First-principles data

1. Y4Mg5Sn6 (Cmc2_1): r2SCAN meta-GGA Y 4d orbital occupancy per atom 2.1, Y 4d-band center vs. E_F (occupied states) -2.30 eV, Sn 5s orbital occupancy per atom 1.5, Sn 5s-band center vs. E_F (occupied states) -7.80 eV, Sn 5p orbital occupancy per atom 3.7, Sn 5p-band center vs. E_F (occupied states) -2.41 eV
2. eitelite Na2Mg(CO3)2: r2SCAN meta-GGA C 2p orbital occupancy per atom 1.4, mean energy of the filled carbon 2p states measured from the valence band edge -5.86 eV, O 2p orbital occupancy per atom 4.9, mean energy of the filled oxygen 2p states measured from the valence band edge -2.96 eV
3. Au2BiTe (R-3m): r2SCAN+rVV10 Au 5d orbital occupancy per atom 9.6, Au 5d-band center vs. E_F (occupied states) -4.57 eV, Bi 6s orbital occupancy per atom 1.9, Bi 6s-band center vs. E_F (occupied states) -11.06 eV, Bi 6p orbital occupancy per atom 3.2, Bi 6p-band center vs. E_F (occupied states) -3.37 eV
4. Ti3WN4 (Pm-3m): r2SCAN meta-GGA Ti 3d orbital occupancy per atom 2.5, Ti 3d-band center vs. E_F (occupied states) -4.04 eV, W 5d orbital occupancy per atom 4.2, W 5d-band center vs. E_F (occupied states) -4.82 eV, N 2p orbital occupancy per atom 4.2, N 2p-band center vs. E_F (occupied states) -6.15 eV